First-principles data

Crystal; System; Method; Remark; Result
HfO2/SiO2 on Si(110); "O atom (bonded to 3 Hf at 2.03 to 2.29 Å; 2.4 Å from the defect's centre; 3.2 Å into the amorphous HfO2 from the SiO2/HfO2 interface nearest the channel's upper face) at an O vacancy (charge 0; 2.9 Å into the amorphous HfO2 from the SiO2/HfO2 interface nearest the channel's upper face) in a stack"; PBEsol ΔSCF on HSE06 geometries; "atoms' shifts narrowly missed their lab check; one small model of the interface; not converged with the cell's size"; "EB(O 1s, with defect) − EB(O 1s, same atom without defect) -0.10 eV; O 1s chemical shift due to initial-state effects, relative to the same atom in the defect-free system 0.06 eV"
amorphous phase of In-Ga-Zn-O with 1:2:1 cation stoichiometry; O atom (neighbours Ga at 1.85 Å (which has 4 O), In at 2.01 Å (5 O), In at 2.09 Å (5 O)), quenched, defect-free, sample ID 5; HSE06 ΔSCF on r²SCAN geometries; "not checked against measurements; a learned potential made the glass"; O 1s core-level shift (CLS) from the mean O binding energy in the pristine film -0.63 eV
amorphous In-Ga-Zn oxide (In:Ga:Zn = 10:1:1); "O atom (of a hydroxyl; neighbours In at 2.17 Å (which has 6 O), Ga at 2.28 Å (6 O), In at 2.35 Å (5 O); H at 0.979 Å; 0.98 Å from the defect) at interstitial H (charge -1; as a hydroxyl; nearest metals In at 2.5 Å, In at 2.7 Å, In at 2.8 Å, Ga at 2.8 Å and Ga at 2.9 Å)"; HSE06 ΔSCF on r²SCAN geometries; "a learned potential made the glass; it may ionize in a larger cell; metals trap two of the electrons, and in HSE06 such forms are almost never as stable as charge +1; without the cell's charged background, about 0.2 eV higher per unit of positive charge"; O 1s core-level shift (CLS) from the mean O binding energy in the pristine film 0.91 eV
bare W(110) slab; "O atom (in C11H10Co2O5; bonded to C, and to 2 W of the surface) of the adsorbed product of the step CCTBA → CO* + C11H10Co2O5* (CCTBA dissociates at its Co-C bond), areal coverage of 0.88 per square nanometer"; RPBE ΔSCF on r²SCAN+rVV10 geometries; "not checked against measurements; the product may have lower forms"; ΔEB(O 1s) + Φ(adsorbate-free surface), relative to gaseous Co2(CO)6(HC≡CtBu), O bonded to C -3.18 eV
amorphous gallium zinc oxide with an atomic Ga:Zn ratio of 1:5; "O atom (neighbours Ga at 1.88 Å (which has 4 O), Zn at 1.95 Å (4 O), Zn at 1.99 Å (4 O), Zn at 2.24 Å (5 O); 2.49 Å from the defect) at an O vacancy with one H 2.4 Å away (charge -1; as H on metal; the missing O was bonded to 4 Zn; the metals nearest to the vacant site are Zn at 1.6 Å, Zn at 1.6 Å, Zn at 1.8 Å, Zn at 2.3 Å and Zn at 3.2 Å)"; r²SCAN ΔSCF; "not checked against measurements; a learned potential made the glass; the structure isn't a minimum in HSE06; it may ionize in a larger cell; metals trap two of the electrons, and in HSE06 such forms are almost never as stable as charge +1; without the cell's charged background, about 0.2 eV higher per unit of positive charge"; O 1s core-level shift (CLS) from the mean O binding energy in the pristine film 0.16 eV
a-ZrO₂ on a-Al₂O₃; "O atom (bonded to 2 Zr at 1.94 to 1.96 Å with an angle of 164°; 2.5 Å from the defect's centre; 3.3 Å into the amorphous ZrO2 from the interface) at an O vacancy (charge +1; spin moment 1 μB; 5.7 Å into the amorphous ZrO2 from the interface) in a stack"; PBEsol ΔSCF on HSE06 geometries; "atoms' shifts narrowly missed their lab check; one small model of the interface; the mean of any spin-split line"; EB(O 1s, with defect) − EB(O 1s, same atom without defect) 0.27 eV
amorphous gallium zinc oxide with an atomic Ga:Zn ratio of 1:1; "O atom (of a hydroxyl; neighbours Ga at 1.87 Å (which has 4 O), Zn at 2.10 Å (4 O); H at 0.961 Å; 0.96 Å from the defect) at interstitial H (charge -1; as a hydroxyl; nearest metals Ga at 2.4 Å, Ga at 2.6 Å, Zn at 2.7 Å, Ga at 2.8 Å and Ga at 2.8 Å)"; HSE06 ΔSCF on r²SCAN geometries; "a learned potential made the glass; metals trap two of the electrons; without the cell's charged background, about 0.2 eV higher per unit of positive charge"; O 1s core-level shift (CLS) from the mean O binding energy in the pristine film 1.43 eV
SiO₂ on (001) silicon; "O atom (bonded to 2 Si at 1.63 Å with an angle of 144°; 3.1 Å from the defect's centre; 1.0 Å into the Si from the interface) at a Si dangling bond (backed by three Si, a model of the Pb1 centre) with B in place of the Si (charge -1; spin moment 1 μB; 1.0 Å into the Si from the interface) in a stack"; HSE06 ΔSCF; "atoms' shifts narrowly missed their lab check; one small model of the interface; the mean of any spin-split line; includes this model's interface dipole"; core-level shift (CLS) of O 1s from its mean binding energy inside the pristine (defect-free) amorphous SiO₂ -2.30 eV
amorphous gallium zinc oxide with an atomic Ga:Zn ratio of 2:1; "O atom (neighbours Ga at 1.82 Å (which has 4 O), Ga at 1.91 Å (4 O), Ga at 1.92 Å (4 O); 1.72 Å from the defect) at an O vacancy (charge +2; the missing O was bonded to 2 Ga and 1 Zn; nearest metals Ga at 1.8 Å, Zn at 2.3 Å, Ga at 2.4 Å, Ga at 3.1 Å and Ga at 3.1 Å)"; HSE06 ΔSCF on r²SCAN geometries; "not checked against measurements; a learned potential made the glass; without the cell's charged background, about 0.2 eV higher per unit of positive charge"; O 1s core-level shift (CLS) from the mean O binding energy in the pristine film 0.98 eV
amorphous Al2O3 on amorphous InGa3Zn2O8; "O atom (bonded to 1 H at 0.99 Å, 1 Al at 1.79 Å and 1 Ga at 2.04 Å; bonded to the added H; 0.8 Å into the amorphous InGa3Zn2O8 from the interface) at interstitial H (charge +1; 1.6 Å into the amorphous InGa3Zn2O8 from the interface) in a stack"; HSE06 ΔSCF; "atoms' shifts narrowly missed their lab check; one small model of the interface"; EB(O 1s, with defect) − EB(O 1s, same atom without defect) 1.95 eV
a-HfO₂ with OH coverage of 6.7 nm⁻²; "O atom (in C4H10O3P; bonded to P, and to Hf of the surface) of reacted BuPO3H2 (split into C4H10O3P (on Hf) and H (on O)), areal coverage of 0.42 per square nanometer"; HSE06 ΔSCF on r²SCAN+rVV10 geometries; "not checked against measurements; one small patch, and a learned potential made the glass; other products may be lower"; core-level O 1s binding-energy shift (relative to O bonded to P in gaseous BuPO3H2) -0.96 eV
amorphous In-Zn oxide (In:Zn = 1:5); "O atom (of a hydroxyl; neighbours Zn at 2.01 Å (which has 4 O), Zn at 2.10 Å (4 O), In at 2.15 Å (5 O); H at 0.997 Å; 1.0 Å from the defect) at interstitial H (charge +1; as a hydroxyl; nearest metals Zn at 2.4 Å, Zn at 2.4 Å, Zn at 2.5 Å, Zn at 2.6 Å and Zn at 2.7 Å)"; LAK ΔSCF on r²SCAN geometries; "a learned potential made the glass; includes a lasting rearrangement of the glass; without the cell's charged background, about 0.2 eV higher per unit of positive charge"; O 1s core-level shift (CLS) from the mean O binding energy in the pristine film 1.77 eV